Calculated properties

According to PBEsol, cesium rubidium platinum chloride (CsRbPtCl6) (space group F-43m) (at a pressure of 4 GPa) has a softest optical mode frequency at q = 0 (negative if unstable) of 68.47 cm-1. At the PBEsol level, cadmium zinc telluride (CdZnTe2) (space group P3m1) shows a softest optical mode frequency at q = 0 (negative if unstable) of 31.35 cm-1. At the MACE-MPA-0 (machine-learned potential) level, MoTaC2 (space group P-3m1) shows a softest optical mode frequency at q = 0 (negative if unstable) of 94.41 cm-1. According to PBE, SnO2 (space group P3121) has a softest optical mode frequency at q = 0 (negative if unstable) of 94.33 cm-1, an average electronic part of the relative permittivity of 3.655 and a long-wavelength index of refraction (isotropic average) of 1.912. In experiments on SnO2 (rutile, P42/mnm), the electronic permittivity is 3.9 and the refractive index is 2.006. At the PET-OMAD-S (machine-learned potential) level, tantalum niobium oxide (TaNbO5) (space group Pm) ((001) plane strained biaxially by +1.2%) shows a softest optical mode frequency at q = 0 (negative if unstable) of -244.2 cm-1. At the PET-MAD-S 1.6 (machine-learned potential) level, PbCd2SSe2 (space group P-3m1) ((0001) plane strained biaxially by +1.2%) shows a softest optical mode frequency at q = 0 (negative if unstable) of 49.14 cm-1. According to Vashishta (force field), 4H-SiC (space group P63mc) (+1.6% uniaxial strain along [1-100]) has a softest optical mode frequency at q = 0 (negative if unstable) of 181.3 cm-1. According to SevenNet-0 (machine-learned potential), Nb2V2WMo intermetallic (space group C2/m) has a softest optical mode frequency at q = 0 (negative if unstable) of 63.41 cm-1. At the r²SCAN level, lanthanum yttrium aluminum oxide (LaYAl2O6) (space group R32) (+3.6% uniaxial deformation along [11-20]) (remark: doubtful: the cells may differ in a second way, such as a distortion that only some of them made, so their differences needn't come from the stated change) shows a softest optical mode frequency at q = 0 (negative if unstable) of -77.46 cm-1 and an average electronic part of the relative permittivity of 4.145. At the PBE+D3(BJ) level, 2H-WSe2 (space group P63/mmc) (+1.5% shear strain between [1-100] and [0001]) shows a softest optical mode frequency at q = 0 (negative if unstable) of 25.53 cm-1, an average electronic part of the relative permittivity of 13.09 and a long-wavelength index of refraction (isotropic average) of 3.618. In the lab, unstrained WSe2 (P63/mmc) shows a refractive index of 4.5 (at 589 nm, only one index listed). At the PET-OMAD-S (machine-learned potential) level, HgZnSSe (space group R3m) shows a softest optical mode frequency at q = 0 (negative if unstable) of 35.59 cm-1. At the PBE level, hafnium nitride (HfN) (space group P6_3/mmc) (at a pressure of 15 GPa) shows a softest optical mode frequency at q = 0 (negative if unstable) of 140.0 cm-1. According to PET-OMat-S (machine-learned potential), vanadium tungsten silicide (VW2Si6) (space group C2/m) has a softest optical mode frequency at q = 0 (negative if unstable) of 125.5 cm-1. According to PBEsol, TiRuPtAl intermetallic (space group P4mm) has a softest optical mode frequency at q = 0 (negative if unstable) of 127.5 cm-1. According to MACE-MPA-0 (machine-learned potential), pyrite-type palladium diantimonide has a softest optical mode frequency at q = 0 (negative if unstable) of 54.73 cm-1. At the PBEsol level, cesium rubidium iodide (Cs2RbI3) (space group I4/mmm) (+3% uniaxial deformation along [001]) shows a softest optical mode frequency at q = 0 (negative if unstable) of 20.52 cm-1.